DFT results

According to PBE+rVV10L, the (100) surface plane of WRuN (space group P4/nmm, No. 129) (film 5.7 angstroms in thickness) (remark: doubtful: the cells may differ in a second way, such as a distortion that only some of them made, so their differences needn't come from the stated change) has a work function of 5.1 eV.